Compound  Symmetry  System  Theory  Remark  Result
bare Cu(111) as against amorphous SiO₂ with 4.1 × 10¹⁴ OH/cm²  -  initial uptake of tetrakis(dimethylamido)hafnium after the inhibitor acetic acid (100 Pa; a layer with a one-molecule gap in each cell wherever it stays), partial pressure of the precursor: 10 Pa  transition-state theory on rev-vdW-DF2//r2SCAN+rVV10 (no better than guessing on published processes)  this method missed its lab check on sticking probabilities; first steps on ideal surfaces, not a film's selectivity; one patch of a glass that a learned potential made; the limits are for a further step that takes 1 s or no time; the slab has a lower form; this approach missed its lab check on selectivity; uptake on Cu(111) is rough; uptake on SiO2 is rough  lower bound on the base-10 logarithm of the uptake rate on Cu(111) relative to SiO₂ at 150 °C -15.0; upper limit of the log10 uptake-rate ratio Cu(111)/SiO₂ at 150 °C -7.6
bare W(110) slab  -  Cl atom (bonded to 3 W of the surface) of reacted HCl (split into Cl (on W) and H (on W)), at a coverage of 0.88/nm²  r2SCAN on r2SCAN+rVV10 geometries  other products may be lower  Bader charge on Cl in the ground state -0.63 e; atoms-in-molecules (AIM) charge on Cl with the core vacancy present and its charge counted -0.12 e; ΔN_Bader of the adsorbate (core-hole state minus ground state, overestimates charge transfer) 0.49
the aqueous cleavage of the Y-O bond of YF2(H2O)-OY(OH)2(H2O) (a cluster model of Y2O3) by HF2⁻  -  3 further explicit waters, etchant at 1 mol/L, a path on which the metal first binds the new group  r2SCAN-D4/SMD//B3LYP-D4  this method missed its lab check; rough, as its top isn't a saddle; the metal has fewer neighbors than in many solids, so may react far more easily than its film; the metal may hold too few waters; ωB97M-V's barriers on metals are below measured ones; forms with a further bridge, which can be much lower, were left out  effective activation Gibbs energy at 25 °C (maximum rise above the lowest preceding minimum, reactants included) 35.8 kJ/mol; log10 of the Eyring rate constant per bond (s⁻¹) at 25 °C and 1 M etchant 6.5
*CH₃CH₂OH + *F → *CH₃CH₂O + *HF on Ir(111)  -  -  RPBE//rev-vdW-DF2  not checked against measurements  ΔE of reaction with adsorbates at infinite separation 0.15 eV
amorphous Ta₂O₅ with 4.7 OH per 100 Å² of surface  -  MoCl5 adsorbed on a full inhibitor layer of acetic acid (bound by AcOH + OH* → C2H3O2* + H2O; 3.9 per nm²), less one molecule per cell,, 1.27 nm² periodic slab, gas held at 10 Pa  transition-state theory on HSE06-D3(BJ)//r2SCAN+rVV10  not checked against measurements; one patch of a glass that a learned potential made; the slab has a lower form; with estimated vibrations  log10 θ_mol,eq (fractional, non-reactive) at 400 °C -0.1
diamond-cubic germanium  Fd3̄m, no. 227  substitutional Cu atom (CuGe), spin-polarized, total moment 1 μB at charge state 0 and 2 μB at charge state -1  r2SCAN meta-GGA  the spin is unsure; depends on the cell's size; such energies were too low in their lab check  classical (Franck-Condon) emission energy for radiative electron capture at charge 0 0.33 eV; vertical photoionisation energy for electron release from charge state -1 0.35 eV; E_em for hole capture at q = -1 (vertical, if radiative) 0.09 eV; vertical photoionization energy for hole emission from charge state 0 0.12 eV
gaseous SnEtCl3  -  name: trichloro(ethyl)tin  binary-encounter-Bethe (BEB) theory on Hartree-Fock orbitals with an ωB97M-V threshold  not checked against measurements  total electron ionization cross section at 12 eV 0.155 Å²; total electron ionization cross section at 15 eV 1.71 Å²; total electron ionization cross section at 20 eV 5.95 Å²; total electron ionization cross section at 30 eV 11.8 Å²; total electron ionization cross section at 50 eV 16.6 Å²; total electron ionization cross section at 70 eV 17.4 Å²
low-density amorphous InGaZnO₄ (5.53 g/cm³) with one O atom replaced by N  -  O site originally coordinated by Zn (1.96 Å) and two In (2.05 and 2.07 Å)  HSE06 hybrid DFT  a learned potential made the glass; not checked against measurements, and a related check on crystals missed; a single hole may be bound too weakly; one site in one model  (0/-) level's depth below the conduction band minimum 0.59 eV; (0/-) level relative to the valence band maximum 1.78 eV
4H-SiC(0001) with each outermost Si atom capped by a single OH  -  tricarbonyl(trimethylenemethane)ruthenium adsorbed, in-plane cell area 0.98 nm²  transition-state theory on optB88-vdW//r2SCAN+rVV10  not checked against measurements; on the hexagonally stacked one of this polytype's two terraces  lg(k_des/s⁻¹), molecular desorption, T = 150 °C 11.2; lg(k_des/s⁻¹), molecular desorption, T = 250 °C 12.3; lg(k_des/s⁻¹), molecular desorption, T = 350 °C 13.1
CoH(PF₂)(PF₃) on the mixed aluminum/cobalt-terminated CoAl (110) surface  -  -  r2SCAN+rVV10//rev-vdW-DF2  the same calculation in rev-vdW-DF2 missed its lab check; the slab's lower magnetic state isn't used  formation energy relative to Co(s), HF(g), PH₃(g) and H₂(g) -5.72 eV
gas-phase ligand exchange Ru(C2H5)Cp(CO)2 + SiH2Cl2 → RuCpCl(CO)2 + SiH2ClCH2CH3  -  -  ωB97M-V//ωB97X-D3(BJ)  not checked against measurements  reaction enthalpy ΔH_r (298 K) -10.5 kJ/mol; ΔG_rxn (100 °C, 1 bar) -16.4 kJ/mol; ΔG_rxn (200 °C, 1 bar) -17.8 kJ/mol; ΔG_rxn (300 °C, 1 bar) -19.1 kJ/mol; ΔG_rxn (400 °C, 1 bar) -20.5 kJ/mol
amorphous HfO2 with 6.7 OH per nm²  -  reaction [C6H13S]* + HfCp(NMe2)3 → NMe2* + [C6H13S]Hf(C5H5)(NMe2)2 (HfCp(NMe2)3 = (cyclopentadienyl)tris(dimethylamido)hafnium) at a full inhibitor layer of hexanethiol (bound by HexSH + OH* → C6H13S* + H2O; 4.2 per nm²), less one molecule per cell,, 1.19 nm² cell, gas at 10 Pa  transition-state theory on optB88-vdW//r2SCAN+rVV10  not checked against measurements; from a constrained structure, not a true saddle; one patch of a glass that a learned potential made; with estimated vibrations  common logarithm of the net per-site reaction rate in s⁻¹ at 150 °C, competition from other reactions ignored -13.8; common logarithm of the net per-site reaction rate in s⁻¹ at 250 °C, competition from other reactions ignored -12.5; common logarithm of the net per-site reaction rate in s⁻¹ at 350 °C, competition from other reactions ignored -11.6
GeSi3  P-4m2  interstitial Ta, an ordered alloy  G0W0@r2SCAN + r2SCAN relaxation energies  a lower state may be missing; spin-orbit coupling matters here, and is left out; less sure for a partly filled d or f shell; not converged with the cell's size; not checked against measurements  (+/0) level relative to the valence band maximum 0.54 eV
gas-phase dissociative ionization e⁻ + SnEtCl3 → SnCl3 + C2H5⁺ + 2 e⁻  -  -  ωB97M-V//ωB97X-D3(BJ)  not checked against measurements  thermochemical threshold at 0 K 10.77 eV
Br_Ni in FM Ni(111) (site depth 4.0 Å)  -  -  BEEF-vdW on rescaled rev-vdW-DF2 geometries  the same calculation in rev-vdW-DF2 missed its lab check on pure metals  formation energy of substitutional Br on the Ni site, with μ_Br from gas-phase HBr − ½ H₂ and μ_Ni from ferromagnetic bulk Ni 2.91 eV
L12 Ni₃Sn  Pm3̄m, no. 221  r²SCAN geometry  HSE06 hybrid DFT  -  average Fermi velocity 4.01 ×10⁵ m/s